Simulation summary

ordered Ba₀.₅Ca₀.₅ (P4/nmm, No. 129), (100)-oriented surface, 9.3 Å thick by HSE12s (remark: doubtful: it includes the strain energy of another functional's geometry) => E_surf 0.38 J/m²